a-InGaZnO (In:Ga:Zn = 1:4:1), O atom (neighbours Ga at 1.81 Å (which has 4 O), In at 2.08 Å (5 O), In at 2.15 Å (6 O); 2.93 Å from the defect) at an O vacancy holding one H (charge -1; as H on metal; the missing O was bonded to 1 In, 2 Ga and 1 Zn; nearest metals Zn at 2.1 Å, In at 2.2 Å, Ga at 2.2 Å, Ga at 2.8 Å and Zn at 3.1 Å) by r²SCAN (remark: not checked against measurements; a learned potential made the glass; it may ionize in a larger cell; metals trap two of the electrons, and in HSE06 such forms are almost never as stable as charge +1; without the cell's charged background, about 0.2 eV higher per unit of positive charge; with the core hole its sign may differ) => O 1s BE shift (initial state only) vs. mean O BE of the defect-free film -0.74 eV, O 1s binding energy shift in the initial-state approximation, relative to the same atom without the defect -0.81 eV
hydroxylated hexagonal La2O3(0001) with a surface OH concentration of 10.0 × 10¹⁴ cm⁻², reaction O-H* + O-Ti(NMe2)3* → (O)2Ti(NMe2)2* + HNMe2 (later ligand exchange; following O-H* + Ti(NMe2)4 → O-Ti(NMe2)3* + HNMe2; the grafted Ti is bonded to one O and one OH of the surface), 1.20 nm² cell by r2SCAN+rVV10 (remark: not checked against measurements; other bonds change too) => reaction energy including product desorption 0.06 eV
polar orthorhombic HfO2 (Pca21), titanium-for-hafnium substitution paired with the oxygen self-interstitial, charge +1, spin 1/2, about C1 symmetry, nucleus: Ti with 8 O at 1.91 to 2.70 Å, part of the defect, 2.16 Å from the atom with the most spin by HSE06 (remark: transition-metal guests' couplings missed their lab check; this charge is never the stable one; the electron may be partly the host's own) => principal titanium-47 hyperfine parameter closest to zero 1.35 MHz, principal value of A(⁴⁷Ti) with the second-largest magnitude 1.54 MHz, ⁴⁷Ti hyperfine matrix eigenvalue with the largest absolute value 2.12 MHz, core spin-polarisation contribution to the ⁴⁷Ti Fermi contact term -0.62 MHz
an O vacancy in amorphous Ga-Zn oxide (Ga:Zn = 1:1), 162-atom sample no. 4 by DD-PBE0 + transition-state theory with r2SCAN prefactors (remark: a learned potential made the glass; not checked against measurements; corrected for the glass's own relaxation) => Arrhenius pre-exponential of the diffusivity as log10(D_0 in cm²/s), q = +2, T = 100–400 °C -1.9
individual manganese atom adsorbed on the (111) surface of platinum under an equibiaxial compressive strain of 3% by RPBE (remark: not checked against measurements) => minimum activation energy for surface diffusion by hopping 0.124 eV
sapphire (Al2O3), silicon-for-aluminum substitution paired with a hydrogen interstitial, net spin 1 μB at charge -1 and 0 μB at charge -2, in a metastable form at charge -2 by DD-r2SCAN (remark: such barriers missed their lab check, and real ones can be far lower) => height of the crossing point above the initial-state minimum in the configuration coordinate diagram, electron capture at q = -1 0.01 eV, Marcus barrier for electron capture in charge state -1 0.01 eV
bare Pd(111) following chlorine adsorption, 5.1 × 10¹⁴ cm⁻² Cl added, reaction 1/2 Cl2(g) → Cl(surface), 0.79 nm² cell by RPBE//r2SCAN+rVV10 (remark: r2SCAN+rVV10 missed its lab check; its electronic state is in doubt; r2SCAN+rVV10's magnetism here may be an artefact) => mean energy of reaction for building up this coverage from zero -1.23 eV, ΔE_r averaged over the coverage interval starting at 3.8 nm⁻² and ending at this coverage -1.11 eV
Al(C2H5)3* → Al(C2H5)2* + C2H5* over NiAl(110) terminated by Al and Ni, C2H5 precoverage 3.2 nm⁻², 0.94 nm² cell by harmonic transition-state theory on optB88-vdW//rev-vdW-DF2 (remark: the same calculation in rev-vdW-DF2 missed its lab check on clean surfaces' barriers; the saddle has no imaginary mode on a rigid slab; any barrier to entering the layer is left out; may be too fast, as any rise to the separated fragments isn't counted) => log10 of the unblocked reaction probability per gas-surface encounter at 300 °C (no blocking by the layer) -0.2
a-InGaZnO (In:Ga:Zn = 3:1:1), In atom (bonded to 5 O; 3.47 Å from the defect) at interstitial H (charge -1; as H on metal; nearest metals Ga at 1.8 Å, In at 1.9 Å, Zn at 3.0 Å, In at 3.4 Å and In at 3.4 Å) by HSE06 on r2SCAN geometries (remark: such values missed their lab check, which had only other elements; a learned potential made the glass; usually not the lowest form at this charge) => indium-115 quadrupolar coupling C_Q 209 MHz
a-InGaZnO (In:Ga:Zn = 4:1:1), O atom (bonded to 4 In; 3.19 Å from the defect) at interstitial H (charge +1; as a hydroxyl; nearest metals In at 2.5 Å, Zn at 2.5 Å, In at 2.6 Å, In at 2.8 Å and In at 3.0 Å) by HSE06 on r2SCAN geometries (remark: such values missed their lab check; a learned potential made the glass; the sign means little, as η is near 1) => C_Q(¹⁷O) -1.91 MHz
a-GeSe, one H2O molecule, at one cell's lowest site, centred 1.11 Å from the nearest atom of the undisturbed glass, closest contact O to Ge 2.00 Å by r2SCAN+rVV10 (remark: not checked against measurements; a learned potential made the glass) => ΔE_sol (free gas → dissolved state, negative if exothermic) -0.49 eV, ZPE correction to the solution energy 0.07 eV
reaction Ru(CH2CHCHCH2)(PhEt)* → Ru(CH2CHCHCH)(PhEt)* + H* on Ru(10-15) precovered with 5.9 NH per nm², 1.69 nm² cell, PhEt: ethylbenzene by rev-vdW-DF2 (remark: this method missed its lab check on clean surfaces' barriers; the layer rearranges into a higher form than its reference, and a lower one may exist; the search may have missed a lower arrangement of the layer) => activation barrier relative to the adsorbed reactant 0.74 eV, saddle-point energy with respect to the gaseous reactant -2.14 eV
Si, platinum on a lattice site paired with a lithium interstitial, net spin 0 μB at charge +1 and 1 μB at charge 0 by HSE06 + one-dimensional multiphonon theory (remark: the spin is unsure; from an extrapolated curve; other routes probably dominate; such values missed their lab check badly, and real capture can be far faster) => σ_n (direct multiphonon, 300 K, q = +1) 2e-23 cm², σ_n (direct multiphonon, 450 K, q = +1) 1.5e-21 cm², direct multiphonon electron capture coefficient at room temperature for the defect in charge state +1 4.1e-16 cm³/s, E_a of the electron capture cross section around 300 K, defect initially in charge state +1 0.28 eV
non-crystalline SiO2 with free OH, rearranged, then with added HCl at an areal density of 2.8 nm⁻², recoil ejection of HCl from the surface, kick along the outward normal to the group HCl as a whole, which has no covalent bonds to the surface and whose Cl lies 1.35 Å below the highest atom, 1.45 nm² cell at 0 K, one trajectory after a recoil of 0.7143 eV by r2SCAN molecular dynamics (remark: a learned potential made the glass) => net potential-energy increase ΔE_p after 230.8 fs 0.39 eV, net potential-energy increase ΔE_p after 278.8 fs 0.43 eV, net potential-energy increase ΔE_p after 334.3 fs 0.45 eV
aqueous cleavage of the Si-O bond of Si(CH3)2-O in the ring Si(CH3)2O(SiH2O)2 (a cluster model of a low-k organosilicate) by HF with H3O⁺, 3 further explicit waters, etchant at 1 mol/L, its parts already together, direct path with no adduct by r2SCAN-D4/SMD//B3LYP-D4 (remark: this method missed its lab check) => Gibbs energy change ΔG for forming the prereaction complex from the separated reactants at 25 °C 32.8 kJ/mol, G_rel of the TS (Si–F formation + Si–O scission + 3 H transfers, 25 °C, zero at isolated reactants) 83.5 kJ/mol, ΔG_PC relative to isolated reactants (T = 25 °C) 1.9 kJ/mol
an O vacancy with added N near the interface of amorphous HfO2 on amorphous SiO2, 0.3 Å into the amorphous HfO2 from interface 1 by HSE06 (remark: one site in one model; one charge is only metastable; the glass itself may hold the carrier; this method missed its lab check) => defect level (+3/+2) above E_V of a-HfO2 -0.43 eV
bond-breaking step that turns adsorbed SiF2I into adsorbed SiFI plus fluorine adatom on Si/Ti-terminated Ti5Si3(0001) by optB88-vdW//rev-vdW-DF2 (remark: not checked against measurements; the program warned about an electronic state) => reaction energy with each species adsorbed separately -1.10 eV
reaction Si(SiH3)(OH)2-SiH3 + HF2⁻ (Si-Si cleavage, aqueous, Si cluster model), 4 further explicit waters, etchant at 1 mol/L, associative path by r2SCAN-D4/SMD//B3LYP-D4 (remark: this method missed its lab check) => Gibbs energy change ΔG for forming the prereaction complex from the separated reactants at 25 °C 3.5 kJ/mol, ΔG_TS1 referenced to the separate reactants (Si–F bond making and H transfer, T = 25 °C) 38.4 kJ/mol, free-energy difference at 25 °C (first intermediate, an adduct, minus separated reactants) 23.0 kJ/mol, free energy at 25 °C of the second activated complex (2 hydrogen transfers) relative to the sum of the individual reactant free energies 31.2 kJ/mol, relative free energy at 25 °C of the adduct formed as the second intermediate, with the sum of the isolated reactants set to zero 30.0 kJ/mol, relative Gibbs energy of transition state 3 (separated reactants = 0), Si–Si bond cleavage, 25 °C 45.2 kJ/mol
SiC (P63mc), Si on C's site at the C core of the basal 30° Shockley partial, 4H polytype, Burgers vector 1/3⟨1-100⟩, line along ⟨11-20⟩, glide plane (0001), core structure: glide set, with its core atoms paired along the line, one defect per 12.3 Å of line by HSE06 on r2SCAN geometries (remark: the same calculation in r2SCAN missed its lab check in Si) => defect–dislocation binding energy at E_F = E_V + 0.46 eV, positive for attraction 2.76 eV, defect–dislocation binding energy at E_F = E_V + 2.39 eV, positive for attraction 2.35 eV
h-BN, aluminum-for-boron substitution paired with antisite nitrogen on the boron sublattice, at the measured lattice, charge +1, spin 1/2, about C1 symmetry, nucleus: N with 1 N at 1.38 Å and 2 B at 1.46 to 1.48 Å, 1.38 Å from the atom with the most spin by r2SCAN on HSE06 geometries => ¹⁴N nuclear quadrupole coupling constant 5.21 MHz, net unpaired spin inside the atomic Voronoi polyhedron 0.096 electrons
Sb-substituted Si dangling bond back-bonded to two C and one N near the interface between nitrided SiO2 and 4H-SiC(11-20), 0.7 Å into the 4H-SiC from interface 2 by r²SCAN (remark: one site in one model; not checked against measurements) => passivation reaction energy (negative if exothermic) exchanging atoms with rhombohedral Sb and Si (Fermi level at mid-gap of 4H-SiC) 0.37 eV
the gas-phase protolysis TiCpCl3 + N2H4 → Ti(NH2NH)Cl3 + CpH by transition-state theory with Eckart tunneling on ωB97M-V//ωB97X-D3(BJ) (remark: this method missed its lab check on rates) => log10 P_rxn (per collision, T = 100 °C, high-pressure limit) -19.8, log10 P_rxn (per collision, T = 200 °C, high-pressure limit) -17.1, log10 P_rxn (per collision, T = 300 °C, high-pressure limit) -15.2, log10 P_rxn (per collision, T = 400 °C, high-pressure limit) -13.9
2H-WSe2, hydrogen interstitial, net spin 0 μB at charge +1 and 1 μB at charge 0 by DD-r2SCAN (remark: from an extrapolated curve; such barriers missed their lab check, and real ones can be far lower) => height of the crossing point above the initial-state minimum in the configuration coordinate diagram, electron capture at q = +1 0.01 eV, Marcus barrier for electron capture in charge state +1 0.00 eV, Marcus barrier height for hole trapping at the defect with charge 0 0.73 eV
a Ga vacancy near the interface of SiO2 on GaN(1-100), 4.3 Å into the GaN from interface 2, at a site bonded to 4 N by HSE06 (remark: one site in one model; one charge is only metastable; the defect moves or rebonds away from this site; not converged with the cell's size; this method missed its lab check) => (+4/+3) charge transition level above the VBM of GaN -0.04 eV, E_c − E(+4/+3), GaN 3.25 eV, defect level (+4/+3) above E_V of a-SiO2 1.23 eV, separation between the amorphous SiO2 conduction-band edge and the +4/+3 trap level, E_C − E_t 6.24 eV
ZrHfO4 (Pc), gallium-for-hafnium substitution paired with a lanthanum-for-hafnium substitution, polar orthorhombic phase, Hf and Zr in alternate (001) planes, charge -1, spin 1/2, about C1 symmetry, nucleus: Zr with 7 O at 2.05 to 2.32 Å, 2.15 Å from the atom with the most spin by r2SCAN on HSE06 geometries (remark: this charge is never the stable one) => e²qQ/h (⁹¹Zr) 25.8 MHz, net unpaired spin inside the atomic Voronoi polyhedron 0.006 electrons
Al (Fm-3m), random distribution of Zn on the Al sublattice, 12.0 per 100 lattice sites by r2SCAN on PBEsol geometries => DOS at E_F 0.33 states/(eV atom)
reactant complex of the gas-phase oxidative addition MoCp2 + N2H4 → Mo(NH2)2Cp2, triplet by ωB97X-D3(BJ) => ΔS with respect to the free reactants at 298 K and 1 bar -126.5 J/(mol K), total Hirshfeld charge of the reactant 1 fragment 0.04 e, integrated spin density on the atoms of reactant 1 1.97
beta-Ga2O3, nitrogen-for-oxygen substitution paired with a tin-for-gallium substitution, charge +1, spin 1/2, on the Ga site with 6 O at a mean 2.00 Å and the O site with 3 Ga at a mean 1.87 Å, about Cs symmetry, nucleus: N with 2 Ga at 1.89 Å and 1 Sn at 2.05 Å, part of the defect and with the most spin by HSE06 => smallest-magnitude principal value of the ¹⁴N hyperfine tensor -6.64 MHz, intermediate-magnitude principal value of the ¹⁴N hyperfine tensor -7.17 MHz, largest-magnitude principal component of the nitrogen-14 hyperfine interaction 117 MHz, core spin-polarisation contribution to the ¹⁴N Fermi contact term -41.8 MHz
AlF3, recoiling F atom, α-AlF3 structure, bonded to 2 Al, 176-atom cell at 0 K, kicked along [0.76 0.24 -1 0.91], 28° from pointing at a bonded neighbour, on a line that passes 0.7 Å from the F atom 5.0 Å ahead, one trajectory after a recoil of 46.9 eV by r2SCAN molecular dynamics => number of Al lattice sites left unoccupied 0.00, number of F lattice sites left unoccupied 1, number of surviving interstitials, off-site atoms and antisites 2, N_repl (same-species replacements) 0.00, final PKA distance d_final from its starting site 4.0 Å
gaseous Co(SiCl3)(CO)2, name: dicarbonyl(trichlorosilyl)cobalt by binary-encounter-Bethe (BEB) theory on G0W0 levels//ωB97X-D3(BJ) (remark: not checked against measurements; a ground state's spin is unsure) => total electron-impact ionization cross section at the peak 22.2 Å², electron energy at the ionization cross section maximum 82 eV
W(110) clean surface, reaction CCTBA → CO* + C11H10Co2O5* (dissociative adsorption), 1.13 nm² cell by RPBE//r2SCAN+rVV10 (remark: not checked against measurements) => overall reaction energy, from the separated reactants to the product -2.08 eV, best-site reaction energy, separated reactants to product (best of the sites found) -4.17 eV
the gas-phase ion-pair formation e⁻ + Cr(CO)4(PMe3) → Cr(CO)3(PMe3)⁻ + CO⁺ + e⁻ by PBE0-D3(BJ)//ωB97X-D3(BJ) (remark: not checked against measurements; a ground state's spin is unsure) => thermodynamic energy threshold E_thr at 0 K 14.85 eV